{"compound": "Nb6C5", "space_group": "C2/m, #12", "system": "on the lattice of Mo6C5", "method": "LAK", "electronic DOS in a window of about ±0.4 eV centered on the Fermi energy [states/eV per atom]": 0.311}
{"compound": "HfZrNb2O8", "space_group": "Pmm2, #25", "method": "DFT (r2SCAN)", "remark": "doubtful: the average over energy may be far from the value at the Fermi level itself, and can even change the other way", "electronic DOS in a window of about ±0.4 eV centered on the Fermi energy [states/eV per atom]": 0.479}
{"compound": "TaWMo2S8", "space_group": "Imm2, #44", "system": "+1.2% biaxial strain in the (010) plane", "method": "PBE+D3(BJ)", "electronic DOS in a window of about ±0.4 eV centered on the Fermi energy [states/eV per atom]": 0.214, "energy relative to the unstrained structure [meV/atom]": 4.387, "mean in-plane normal stress in the tension-positive convention [GPa]": 3.220}
{"compound": "cubic Mo4GaSe8", "system": "+1.6% biaxial strain in the (001) plane, other dimensions held", "method": "DFT (LDA)", "remark": "doubtful", "electronic DOS in a window of about ±0.4 eV centered on the Fermi energy [states/eV per atom]": 0.390}
{"compound": "NiAu", "space_group": "P4/mmm, #123", "system": "spins alternating (001) planes", "method": "r2SCAN+rVV10", "remark": "doubtful", "electronic DOS in a window of about ±0.4 eV centered on the Fermi energy [states/eV per atom]": 1.075}
{"compound": "NiO", "system": "2D sheet", "method": "rSCAN", "electronic DOS in a window of about ±0.4 eV centered on the Fermi energy [states/eV per atom]": 0.451}
{"compound": "MnFe6Co", "space_group": "P4/mmm, #123", "system": "P4/mmm order with 0% unlike pairs", "method": "DFT-PBE", "electronic DOS in a window of about ±0.4 eV centered on the Fermi energy [states/eV per atom]": 0.937, "degree of spin polarisation around E_F [%]": 23.84, "highest spin magnetic moment among all atomic sites [μ_B]": 2.340}
{"compound": "In2Al4N5P", "space_group": "P3m1, #156", "system": "+1% biaxial strain in the (0001) plane", "method": "DFT (r2SCAN)", "electronic DOS in a window of about ±0.4 eV centered on the Fermi energy [states/eV per atom]": 0.034}
{"compound": "sigma-Ta2Al", "space_group": "P42/mnm", "system": "at 2.5 GPa", "method": "revTPSS", "electronic DOS in a window of about ±0.4 eV centered on the Fermi energy [states/eV per atom]": 0.619}
{"compound": "Fe", "space_group": "I4/mmm, #139", "method": "DFT (r2SCAN)", "electronic DOS in a window of about ±0.4 eV centered on the Fermi energy [states/eV per atom]": 1.115, "highest spin magnetic moment among all atomic sites [μ_B]": 2.163, "observed": "Fe (γ (fcc), Fm-3m): ordered moment = 0.7 μB (for Fe, approximate, metastable γ-Fe at low temperature)"}
{"compound": "TaC", "space_group": "P3m1, #156", "system": "at 8 GPa", "method": "DFT-PBEsol", "electronic DOS in a window of about ±0.4 eV centered on the Fermi energy [states/eV per atom]": 0.395}
{"compound": "B6N5As", "space_group": "Amm2, #38", "method": "GFN1-xTB (tight binding)", "electronic DOS in a window of about ±0.4 eV centered on the Fermi energy [states/eV per atom]": 0.106}
{"compound": "Ge3Si3C", "space_group": "Cm, #8", "system": "-1% uniaxial strain along [001]", "method": "DFT (LDA)", "electronic DOS in a window of about ±0.4 eV centered on the Fermi energy [states/eV per atom]": 0.068}
{"compound": "TaMo5N6", "space_group": "C2/m", "system": "at 2 GPa", "method": "DFT-PBEsol", "electronic DOS in a window of about ±0.4 eV centered on the Fermi energy [states/eV per atom]": 0.429}
{"compound": "Ca3Cu2FeO6", "space_group": "P4/mmm, #123", "system": "+0.5% biaxial strain in the (001) plane", "method": "DFT-PBEsol", "electronic DOS in a window of about ±0.4 eV centered on the Fermi energy [states/eV per atom]": 0.310, "degree of spin polarisation around E_F [%]": -44.54, "highest spin magnetic moment among all atomic sites [μ_B]": 2.804, "energy relative to the unstrained structure [meV/atom]": 0.599, "mean in-plane normal stress in the tension-positive convention [GPa]": 2.141}
{"compound": "W2MoNbS8", "space_group": "P3m1, #156", "method": "PBE+D3(BJ)", "remark": "doubtful", "electronic DOS in a window of about ±0.4 eV centered on the Fermi energy [states/eV per atom]": 0.187}
{"compound": "Mn2FeTe3", "space_group": "R32, #155", "system": "-2.25% biaxial strain in the (0001) plane", "method": "DFT (r2SCAN)", "electronic DOS in a window of about ±0.4 eV centered on the Fermi energy [states/eV per atom]": 0.661, "degree of spin polarisation around E_F [%]": -17.32, "highest spin magnetic moment among all atomic sites [μ_B]": 4.043}
{"compound": "ThMn2", "space_group": "P63/mmc, #194", "system": "spins ferromagnetic", "method": "AM05", "electronic DOS in a window of about ±0.4 eV centered on the Fermi energy [states/eV per atom]": 1.323, "degree of spin polarisation around E_F [%]": -4.82, "highest spin magnetic moment among all atomic sites [μ_B]": 1.723}
{"compound": "Sn2Hf4C3Ge3", "space_group": "P3m1, #156", "method": "DFT (LDA)", "electronic DOS in a window of about ±0.4 eV centered on the Fermi energy [states/eV per atom]": 0.445}
{"compound": "Mn3PtTe4", "space_group": "C2/m", "system": "spins ferromagnetic", "method": "DFT (LDA)", "electronic DOS in a window of about ±0.4 eV centered on the Fermi energy [states/eV per atom]": 0.838, "degree of spin polarisation around E_F [%]": -29.64, "highest spin magnetic moment among all atomic sites [μ_B]": 3.510}
{"compound": "TaMo3S5Se3", "space_group": "Pm", "system": "+1.5% uniaxial strain along [001]", "method": "GFN1-xTB (tight binding)", "electronic DOS in a window of about ±0.4 eV centered on the Fermi energy [states/eV per atom]": 0.285, "energy relative to the unstrained structure [meV/atom]": 1.024, "σ (uniaxial, tension positive) [GPa]": 1.172}
{"compound": "W3ReO12", "space_group": "Pmm2, #25", "method": "DFT-PBE", "electronic DOS in a window of about ±0.4 eV centered on the Fermi energy [states/eV per atom]": 0.143}
{"compound": "CoCu3Al8", "space_group": "C2, #5", "system": "+0.5% biaxial strain in the (001) plane", "method": "DFT-PBEsol", "electronic DOS in a window of about ±0.4 eV centered on the Fermi energy [states/eV per atom]": 0.398, "energy relative to the unstrained structure [meV/atom]": 0.317, "mean in-plane normal stress in the tension-positive convention [GPa]": 0.810}
{"compound": "Zr3Co2Ni2Si5", "space_group": "Pmm2, #25", "method": "AM05", "electronic DOS in a window of about ±0.4 eV centered on the Fermi energy [states/eV per atom]": 0.391}
{"compound": "ZrSi", "space_group": "Cmmm", "system": "started as Cmmm", "method": "rSCAN", "electronic DOS in a window of about ±0.4 eV centered on the Fermi energy [states/eV per atom]": 0.463}
{"compound": "W3MoGeSi7", "space_group": "Pmm2, #25", "system": "+1.5% shear strain between [001] and [010]", "method": "DFT-PBEsol", "electronic DOS in a window of about ±0.4 eV centered on the Fermi energy [states/eV per atom]": 0.142, "energy relative to the unstrained structure [meV/atom]": 1.939, "τ [GPa]": 3.052}
{"compound": "Ta5W2C7", "space_group": "R-3m, #166", "system": "+2.25% biaxial strain in the (0001) plane", "method": "DFT (r2SCAN)", "electronic DOS in a window of about ±0.4 eV centered on the Fermi energy [states/eV per atom]": 0.358, "mean in-plane normal stress in the tension-positive convention [GPa]": 13.25}
{"compound": "HfTi2W3N6", "space_group": "P3m1, #156", "system": "+2% biaxial strain in the (0001) plane", "method": "r2SCAN+SOC", "electronic DOS in a window of about ±0.4 eV centered on the Fermi energy [states/eV per atom]": 0.385}
{"compound": "Mg2HgIn2Pb", "space_group": "Pm", "system": "-3% biaxial strain in the (010) plane", "method": "DFT-PBEsol", "electronic DOS in a window of about ±0.4 eV centered on the Fermi energy [states/eV per atom]": 0.413, "mean in-plane normal stress in the tension-positive convention [GPa]": -1.685}
{"compound": "TaW3S4Se4", "space_group": "P3m1, #156", "system": "-0.5% uniaxial strain along [1-100]", "method": "PBE+D3(BJ)", "electronic DOS in a window of about ±0.4 eV centered on the Fermi energy [states/eV per atom]": 0.196, "energy relative to the unstrained structure [meV/atom]": 0.303, "σ (uniaxial, tension positive) [GPa]": -1.027}
{"compound": "Ti2TaWCo8", "space_group": "R3m, #160", "system": "+1% biaxial strain in the (0001) plane", "method": "DFT-PBE", "electronic DOS in a window of about ±0.4 eV centered on the Fermi energy [states/eV per atom]": 1.547, "degree of spin polarisation around E_F [%]": -11.61, "highest spin magnetic moment among all atomic sites [μ_B]": 0.605, "energy relative to the unstrained structure [meV/atom]": 3.071, "mean in-plane normal stress in the tension-positive convention [GPa]": 4.222}
{"compound": "Al3B5As8", "space_group": "Pm, #6", "method": "r2SCAN+rVV10", "electronic DOS in a window of about ±0.4 eV centered on the Fermi energy [states/eV per atom]": 0.182}